[r2SCAN+SOC] CrTeSe in C2/m: orbital magnetic moment of tellurium with spins along [0.05 0 1] = 0.005 Bohr magnetons, orbital magnetic moment of selenium with spins along [0.05 0 1] = 0.009 Bohr magnetons, Te orbital moment for magnetization along the b axis = 0.020 Bohr magnetons, Se orbital moment for magnetization along the b axis = 0.002 Bohr magnetons
[r2SCAN+SOC] ScTaFe2 in P4/mmm: orbital moment per Fe atom (M ∥ c) = 0.020 Bohr magnetons, μ_orb of Fe (spins ∥ a) = 0.017 Bohr magnetons
[r2SCAN+SOC] AgPt2Ni in R3m: orbital moment per Ni atom (M ∥ c) = 0.044 Bohr magnetons, μ_orb of Ni (spins ∥ a) = 0.008 Bohr magnetons
[r2SCAN+SOC] MnAcAsO6 in P312: orbital magnetic moment of manganese with spins along [1 0 −0.09] = -0.017 Bohr magnetons, orbital magnetic moment of manganese with spins along [0.11 0 1] = -0.016 Bohr magnetons
[r2SCAN+SOC] Fe5Ta in Cmmm: Ta orbital moment for magnetization along the b axis = -0.026 Bohr magnetons, μ_orb of Ta (spins ∥ a) = -0.031 Bohr magnetons
[r2SCAN+SOC] MnWSrP2 in I-4m2: μ_orb of Mn (spins ∥ [110]) = 0.041 Bohr magnetons, μ_orb of P (spins ∥ [110]) = 0.002 Bohr magnetons
[r2SCAN+SOC] FeV3Zr2 in P63/mmc: orbital moment per Fe atom (M ∥ c) = 0.040 Bohr magnetons, μ_orb of V (spins ∥ a) = -0.025 Bohr magnetons, μ_orb of Fe (spins ∥ a) = 0.037 Bohr magnetons
[r2SCAN+SOC] iron(III) phosphite in P63/m: orbital moment per Fe atom (M ∥ c) = 0.014 Bohr magnetons, μ_orb of Fe (spins ∥ a) = 0.013 Bohr magnetons